According to r²SCAN+rVV10, C18H14BrN3O2 (space group P-1) has an average Bader volume of C of 9.4 Å3, an average Bader volume of H of 6.1 Å3, an average Bader volume of O of 18.8 Å3, an average Bader volume of N of 11.5 Å3 and an average Bader volume of Br of 37.7 Å3. At the r2SCAN meta-GGA level, Ba₂Al₂Ge₃ (space group C2/m, #12) shows an average Bader volume of Ba of 28.8 Å3, an average Bader volume of Al of 11.7 Å3 and an average Bader volume of Ge of 37.6 Å3. At the r2SCAN meta-GGA level, CsB₃H₈ (space group Cmcm, #63) shows an average Bader volume of Cs of 37.2 Å3, an average Bader volume of B of 4.6 Å3 and an average Bader volume of H of 10.9 Å3. At the r2SCAN meta-GGA level, Zr₄Rh₂N (space group Fd-3m, #227) shows an average Bader volume of Zr of 14.3 Å3, an average Bader volume of Rh of 24.7 Å3 and an average Bader volume of N of 12.4 Å3. At the r2SCAN meta-GGA level, Sr₂PtAg (space group Amm2, #38) shows an average Bader volume of Sr of 21.1 Å3, an average Bader volume of Pt of 38.2 Å3 and an average Bader volume of Ag of 33.6 Å3. According to r2SCAN meta-GGA, MgRuCuGa (space group F-43m, #216) has an average Bader volume of Mg of 5.0 Å3, an average Bader volume of Ru of 21.4 Å3, an average Bader volume of Cu of 14.8 Å3 and an average Bader volume of Ga of 13.9 Å3. At the r2SCAN meta-GGA level, HoMoO₄F (space group P2₁/c, #14) shows an average Bader volume of Ho of 12.4 Å3, an average Bader volume of Mo of 10.2 Å3, an average Bader volume of O of 14.9 Å3 and an average Bader volume of F of 13.8 Å3. At the r2SCAN meta-GGA level, PdGaSb (space group P4₂/mmc, #131) shows an average Bader volume of Pd of 20.1 Å3, an average Bader volume of Ga of 17.7 Å3 and an average Bader volume of Sb of 24.3 Å3. According to r2SCAN meta-GGA, V₆Zn (space group R-3, #148) has an average Bader volume of V of 13.1 Å3 and an average Bader volume of Zn of 16.1 Å3. According to r2SCAN meta-GGA, NaLaPd₂In₄ (space group Amm2, #38) has an average Bader volume of Na of 9.4 Å3, an average Bader volume of La of 23.6 Å3, an average Bader volume of Pd of 24.3 Å3 and an average Bader volume of In of 25.5 Å3. At the r²SCAN+rVV10 level, C₁₄H₁₆O₃S (space group P-1, #2) shows an average Bader volume of C of 9.3 Å3, an average Bader volume of H of 6.6 Å3, an average Bader volume of O of 16.4 Å3 and an average Bader volume of S of 27.1 Å3. At the r²SCAN+rVV10 level, K₃IBrCl (space group P2₁/m, #11) shows an average Bader volume of K of 22.3 Å3, an average Bader volume of I of 62.0 Å3, an average Bader volume of Br of 49.1 Å3 and an average Bader volume of Cl of 40.1 Å3. At the r2SCAN meta-GGA level, HfFeSb (space group P-62m) shows an average Bader volume of Hf of 15.1 Å3, an average Bader volume of Fe of 14.8 Å3 and an average Bader volume of Sb of 24.6 Å3. At the r²SCAN+rVV10 level, La₄As₂Cl₃ (space group P-3m1, #164) shows an average Bader volume of La of 23.8 Å3, an average Bader volume of As of 34.0 Å3 and an average Bader volume of Cl of 31.2 Å3. At the r2SCAN meta-GGA level, Zr₃FeIr₂ZnAl₂ (space group Amm2, #38) shows an average Bader volume of Zr of 13.6 Å3, an average Bader volume of Fe of 21.5 Å3, an average Bader volume of Ir of 26.7 Å3, an average Bader volume of Zn of 15.7 Å3 and an average Bader volume of Al of 10.1 Å3. At the r2SCAN meta-GGA level, La₂Ag₄Zn₃ (space group Fmmm, #69) shows an average Bader volume of La of 22.2 Å3, an average Bader volume of Ag of 21.9 Å3 and an average Bader volume of Zn of 17.4 Å3.